When ScAg2Ga (F-43m) is calculated with r2SCAN, the 4p orbital population per Ga atom (occupied states) is 2.8 and the centre of gravity of the occupied Ga 4p states with respect to the Fermi energy is -2.62 eV.
When NaBeGaCl4 (P2_1/m) is calculated with r2SCAN, the 4s orbital population per Ga atom (occupied states) is 1.9, the centre of gravity of the occupied Ga 4s states with respect to the top of the valence band is -2.22 eV, the 4p orbital population per Ga atom (occupied states) is 0.7, the 3p orbital population per Cl atom (occupied states) is 5.5 and the centre of gravity of the occupied Cl 3p states with respect to the top of the valence band is -2.09 eV.
When Li2Ti2(PO4)3 (Pbcn) is calculated with r2SCAN+U, the 3d orbital population per Ti atom (occupied states) is 2.0, the centre of gravity of the occupied Ti 3d states with respect to the top of the valence band is -5.19 eV, the 3p orbital population per P atom (occupied states) is 1.0, the centre of gravity of the occupied P 3p states with respect to the top of the valence band is -7.89 eV, the 2p orbital population per O atom (occupied states) is 5.1 and the centre of gravity of the occupied O 2p states with respect to the top of the valence band is -5.59 eV.
When Y4Mg3Au10 (Cmce) is calculated with r2SCAN, the 4d orbital population per Y atom (occupied states) is 2.3, the centre of gravity of the occupied Y 4d states with respect to the Fermi energy is -2.94 eV, the 5d orbital population per Au atom (occupied states) is 9.7 and the centre of gravity of the occupied Au 5d states with respect to the Fermi energy is -4.96 eV.
When KFe2Mo2O10H3 (C2/m) is calculated with r2SCAN+U, the 3p orbital population per K atom (occupied states) is 6.0, the centre of gravity of the occupied K 3p states with respect to the top of the valence band is -12.59 eV, the 3d orbital population per Fe atom (occupied states) is 6.1, the centre of gravity of the occupied Fe 3d states with respect to the top of the valence band is -3.30 eV, the 4d orbital population per Mo atom (occupied states) is 3.4 and the centre of gravity of the occupied Mo 4d states with respect to the top of the valence band is -5.68 eV.
We ran r2SCAN+rVV10 on C15H13N3O4 (P2_1) and found that its 2p orbital population per N atom (occupied states) is 2.9 and its centre of gravity of the occupied N 2p states with respect to the top of the valence band is -5.96 eV.
When Y2ScCu4Si4 (Immm) is calculated with r2SCAN, the 3p orbital population per Si atom (occupied states) is 3.3 and the centre of gravity of the occupied Si 3p states with respect to the Fermi energy is -3.03 eV.
When SrIr2In5 (Immm) is calculated with r2SCAN, the 5d orbital population per Ir atom (occupied states) is 8.2, the centre of gravity of the occupied Ir 5d states with respect to the Fermi energy is -2.33 eV, the 5s orbital population per In atom (occupied states) is 1.1, the centre of gravity of the occupied In 5s states with respect to the Fermi energy is -5.73 eV, the 5p orbital population per In atom (occupied states) is 2.1 and the centre of gravity of the occupied In 5p states with respect to the Fermi energy is -3.27 eV.
When SrEuTcH6 (F-43m) is calculated with r2SCAN, the 5d orbital population per Eu atom (occupied states) is 1.5, the centre of gravity of the occupied Eu 5d states with respect to the top of the valence band is -3.35 eV, the 4f orbital population per Eu atom (occupied states) is 6.7, the centre of gravity of the occupied Eu 4f states with respect to the top of the valence band is -0.26 eV, the 4d orbital population per Tc atom (occupied states) is 6.4 and the centre of gravity of the occupied Tc 4d states with respect to the top of the valence band is -1.70 eV.
When Sr2Zn3Ga5 (P-4m2) is calculated with r2SCAN, the 3d orbital population per Zn atom (occupied states) is 10, the centre of gravity of the occupied Zn 3d states with respect to the Fermi energy is -7.47 eV, the 4s orbital population per Ga atom (occupied states) is 1.3, the centre of gravity of the occupied Ga 4s states with respect to the Fermi energy is -6.25 eV, the 4p orbital population per Ga atom (occupied states) is 2.6 and the centre of gravity of the occupied Ga 4p states with respect to the Fermi energy is -2.99 eV.
We ran r2SCAN on Fr2AmO4 (I4/mmm) and found that its 6d orbital population per Am atom (occupied states) is 1.6, its centre of gravity of the occupied Am 6d states with respect to the top of the valence band is -3.74 eV, its 5f orbital population per Am atom (occupied states) is 5.8, its centre of gravity of the occupied Am 5f states with respect to the top of the valence band is -2.11 eV, its 2p orbital population per O atom (occupied states) is 4.7 and its centre of gravity of the occupied O 2p states with respect to the top of the valence band is -2.51 eV.
When C17H16N2O5 (Cc) is calculated with r2SCAN+rVV10, the 2p orbital population per C atom (occupied states) is 2.8, the centre of gravity of the occupied C 2p states with respect to the top of the valence band is -5.44 eV, the 1s orbital population per H atom (occupied states) is 0.7, the centre of gravity of the occupied H 1s states with respect to the top of the valence band is -6.12 eV, the 2p orbital population per O atom (occupied states) is 4.4 and the centre of gravity of the occupied O 2p states with respect to the top of the valence band is -4.67 eV.
We ran r2SCAN+rVV10 on K2NpS4 (I4/mmm) and found that its 3p orbital population per K atom (occupied states) is 6.0, its centre of gravity of the occupied K 3p states with respect to the top of the valence band is -13.19 eV, its 6d orbital population per Np atom (occupied states) is 2.9, its 5f orbital population per Np atom (occupied states) is 4.0, its centre of gravity of the occupied Np 5f states with respect to the top of the valence band is -1.43 eV and its 3p orbital population per S atom (occupied states) is 4.5.
When AgAuBi6 (R-3) is calculated with r2SCAN+rVV10, the 4d orbital population per Ag atom (occupied states) is 9.8, the centre of gravity of the occupied Ag 4d states with respect to the Fermi energy is -5.32 eV, the 5d orbital population per Au atom (occupied states) is 9.6, the centre of gravity of the occupied Au 5d states with respect to the Fermi energy is -5.05 eV, the 6s orbital population per Bi atom (occupied states) is 1.9 and the centre of gravity of the occupied Bi 6s states with respect to the Fermi energy is -10.98 eV.
When Ta3Nb2V (C2/m) is calculated with r2SCAN, the 5d orbital population per Ta atom (occupied states) is 4.0, the centre of gravity of the occupied Ta 5d states with respect to the Fermi energy is -1.81 eV, the 4d orbital population per Nb atom (occupied states) is 4.3, the centre of gravity of the occupied Nb 4d states with respect to the Fermi energy is -1.76 eV, the 3d orbital population per V atom (occupied states) is 3.8 and the centre of gravity of the occupied V 3d states with respect to the Fermi energy is -1.53 eV.
When InF3 (Im-3) is calculated with r2SCAN, the 5s orbital population per In atom (occupied states) is 0.4, the centre of gravity of the occupied In 5s states with respect to the top of the valence band is -3.92 eV, the 5p orbital population per In atom (occupied states) is 0.5, the centre of gravity of the occupied In 5p states with respect to the top of the valence band is -2.01 eV, the 2p orbital population per F atom (occupied states) is 5.6 and the centre of gravity of the occupied F 2p states with respect to the top of the valence band is -0.96 eV.
We ran r2SCAN on Rb2HgZnF6 (Fm-3m) and found that its 2p orbital population per F atom (occupied states) is 5.8 and its centre of gravity of the occupied F 2p states with respect to the top of the valence band is -2.73 eV.
We ran r2SCAN on BaLa2Rh9 (R-3m) and found that its 5p orbital population per Ba atom (occupied states) is 5.9, its centre of gravity of the occupied Ba 5p states with respect to the Fermi energy is -12.72 eV, its 5d orbital population per La atom (occupied states) is 2.2, its centre of gravity of the occupied La 5d states with respect to the Fermi energy is -2.38 eV, its 4f orbital population per La atom (occupied states) is 0.2 and its centre of gravity of the occupied La 4f states with respect to the Fermi energy is -1.60 eV.
We ran r2SCAN+rVV10 on Cs2Rb3AuP2 (P6_3/mmc) and found that its 3p orbital population per P atom (occupied states) is 4.6 and its centre of gravity of the occupied P 3p states with respect to the top of the valence band is -1.20 eV.
When neodymium hydroxysulfate (P2_1/c) is calculated with r2SCAN, the 2p orbital population per O atom (occupied states) is 4.9 and the centre of gravity of the occupied O 2p states with respect to the top of the valence band is -2.55 eV.
When La(SeO3)F (P-1) is calculated with r2SCAN, the 2p orbital population per O atom (occupied states) is 4.8, the centre of gravity of the occupied O 2p states with respect to the top of the valence band is -2.26 eV, the 2p orbital population per F atom (occupied states) is 5.5 and the centre of gravity of the occupied F 2p states with respect to the top of the valence band is -3.10 eV.
When ScZnAlSn (Pmmm) is calculated with r2SCAN, the 5s orbital population per Sn atom (occupied states) is 1.4, the centre of gravity of the occupied Sn 5s states with respect to the Fermi energy is -8.24 eV, the 5p orbital population per Sn atom (occupied states) is 3.1 and the centre of gravity of the occupied Sn 5p states with respect to the Fermi energy is -3.80 eV.
When SrPd2InGe (P4/nmm) is calculated with r2SCAN, the 4d orbital population per Pd atom (occupied states) is 9.4, the centre of gravity of the occupied Pd 4d states with respect to the Fermi energy is -3.33 eV, the 5s orbital population per In atom (occupied states) is 1.2, the centre of gravity of the occupied In 5s states with respect to the Fermi energy is -5.65 eV, the 5p orbital population per In atom (occupied states) is 2.2 and the centre of gravity of the occupied In 5p states with respect to the Fermi energy is -2.82 eV.
We ran r2SCAN on In2HfF6 (P-3m1) and found that its 5s orbital population per In atom (occupied states) is 1.5, its centre of gravity of the occupied In 5s states with respect to the top of the valence band is -3.12 eV, its 5p orbital population per In atom (occupied states) is 0.7, its centre of gravity of the occupied In 5p states with respect to the top of the valence band is -4.06 eV, its 5d orbital population per Hf atom (occupied states) is 1.4 and its centre of gravity of the occupied Hf 5d states with respect to the top of the valence band is -6.95 eV.
When La2Pt8B (Amm2) is calculated with r2SCAN, the 2p orbital population per B atom (occupied states) is 2.5 and the centre of gravity of the occupied B 2p states with respect to the Fermi energy is -4.34 eV.
We ran r2SCAN+rVV10 on BaPbHgCl6 (P-31c) and found that its 5p orbital population per Ba atom (occupied states) is 6.0, its centre of gravity of the occupied Ba 5p states with respect to the top of the valence band is -11.09 eV, its 6s orbital population per Pb atom (occupied states) is 2.0, its centre of gravity of the occupied Pb 6s states with respect to the top of the valence band is -5.57 eV, its 6p orbital population per Pb atom (occupied states) is 1.2 and its 5d orbital population per Hg atom (occupied states) is 10.
When IrIn4S (Imma) is calculated with r2SCAN, the 3p orbital population per S atom (occupied states) is 4.6 and the centre of gravity of the occupied S 3p states with respect to the Fermi energy is -4.06 eV.
When Sr2YCu2NbO8 (P4/mmm) is calculated with r2SCAN, the 4d orbital population per Y atom (occupied states) is 1.2, the centre of gravity of the occupied Y 4d states with respect to the top of the valence band is -3.67 eV, the 3d orbital population per Cu atom (occupied states) is 9.2, the centre of gravity of the occupied Cu 3d states with respect to the top of the valence band is -2.45 eV, the 4d orbital population per Nb atom (occupied states) is 2.5 and the centre of gravity of the occupied Nb 4d states with respect to the top of the valence band is -5.17 eV.
When CuNi2Se4 (Fd-3m) is calculated with r2SCAN, the 3d orbital population per Cu atom (occupied states) is 9.6, the centre of gravity of the occupied Cu 3d states with respect to the Fermi energy is -2.85 eV, the 3d orbital population per Ni atom (occupied states) is 8.6, the centre of gravity of the occupied Ni 3d states with respect to the Fermi energy is -2.78 eV, the 4p orbital population per Se atom (occupied states) is 4.5 and the centre of gravity of the occupied Se 4p states with respect to the Fermi energy is -3.79 eV.
We ran r2SCAN on Zr2Rh4Zn3 (C2/m) and found that its 4d orbital population per Zr atom (occupied states) is 3.1, its centre of gravity of the occupied Zr 4d states with respect to the Fermi energy is -2.98 eV, its 4d orbital population per Rh atom (occupied states) is 8.5, its centre of gravity of the occupied Rh 4d states with respect to the Fermi energy is -2.68 eV, its 3d orbital population per Zn atom (occupied states) is 10 and its centre of gravity of the occupied Zn 3d states with respect to the Fermi energy is -7.24 eV.
We ran r2SCAN on CaCo2Ga9 (P6/mmm) and found that its 3d orbital population per Co atom (occupied states) is 8.0, its centre of gravity of the occupied Co 3d states with respect to the Fermi energy is -2.20 eV, its 4s orbital population per Ga atom (occupied states) is 1.1, its centre of gravity of the occupied Ga 4s states with respect to the Fermi energy is -6.64 eV, its 4p orbital population per Ga atom (occupied states) is 2.2 and its centre of gravity of the occupied Ga 4p states with respect to the Fermi energy is -4.12 eV.
We ran r2SCAN+U on Na2BaUF8 (P1) and found that its 5p orbital population per Ba atom (occupied states) is 5.9, its centre of gravity of the occupied Ba 5p states with respect to the top of the valence band is -11.28 eV, its 6d orbital population per U atom (occupied states) is 1.1, its centre of gravity of the occupied U 6d states with respect to the top of the valence band is -5.33 eV, its 5f orbital population per U atom (occupied states) is 2.6 and its centre of gravity of the occupied U 5f states with respect to the top of the valence band is -1.05 eV.